DFT results

ordered Zn0.75Cd0.25S [No. 215] by MACE-MPA-0 (machine-learned potential) → energy of mixing from CdS and ZnS in the F-43m structure 15.95 meV/atom